| compound | system | method | remark | log10(k∞,max/s⁻¹) at 200 °C | log10(k∞,max/s⁻¹) at 300 °C | log10(k∞,max/s⁻¹) at 400 °C |
|---|---|---|---|---|---|---|
| gas-phase reaction TaCl4(OiPr) → TaCl3(OiPr) + Cl | - | a collision-limit estimate on ωB97M-V//PBE0-D3(BJ) | not checked against measurements | -23.4 | -16.3 | -11.2 |
| gas-phase reaction AlMe3(OMe2) → AlMe3 + Me2O | - | a collision-limit estimate on r²SCAN-D4//PBE0-D3(BJ) | not checked against measurements | 9.1 | 10.6 | 11.6 |
| gas-phase reaction HfCl3Br → HfCl2Br + Cl | - | a collision-limit estimate on PBE0-D3(BJ) | not checked against measurements | -37.8 | -28.3 | -21.5 |
| gas-phase reaction WO2(OEt)2 → WO2(OEt) + OEt | - | a collision-limit estimate on r²SCAN-D4//PBE0-D3(BJ) | not checked against measurements | -28.0 | -19.6 | -13.7 |
| the gas-phase reaction [In(NCO)3]2 → 2 In(NCO)3 | - | a collision-limit estimate on ωB97M-V//PBE0-D3(BJ) | not checked against measurements | -0.5 | 2.9 | 5.2 |
| gas-phase reaction Ag(acnac) → Ag + acnac | acnac: 4-methylamino-3-penten-2-onato | a collision-limit estimate on r²SCAN-D4//PBE0-D3(BJ) | not checked against measurements | -6.0 | -2.0 | 0.8 |
| the gas-phase reaction SrI2 → SrI + I | - | a collision-limit estimate on r²SCAN-D4//PBE0-D3(BJ) | not checked against measurements | -22.8 | -16.0 | -11.3 |
| gas-phase reaction [Mg(tBu)2]2 → 2 Mg(tBu)2 | - | a collision-limit estimate on PBE0-D3(BJ) | not checked against measurements | 6.4 | 8.8 | 10.4 |
| gas-phase reaction SiH2Br2 → SiH2Br + Br | - | a collision-limit estimate on ωB97M(2)//PBE0-D3(BJ) | not checked against measurements | -25.7 | -18.3 | -13.0 |
| the gas-phase reaction VO(OiPr)3 → VO(OiPr)2 + OiPr | - | a collision-limit estimate on r²SCAN-D4//PBE0-D3(BJ) | not checked against measurements | -19.6 | -12.3 | -7.1 |
| gas-phase reaction GaCl2(iPr-amd) → GaCl2 + iPr-amd | iPr-amd: N,N'-diisopropylacetamidinato | a collision-limit estimate on CCSD(T)//PBE0-D3(BJ) | not checked against measurements | -26.8 | -18.5 | -12.7 |
| gas-phase reaction Ru(C5Me5)2 → Ru(C5Me5) + C5Me5 | - | a collision-limit estimate on ωB97M(2)//PBE0-D3(BJ) | not checked against measurements; far from the other functionals | -47.0 | -34.6 | -25.9 |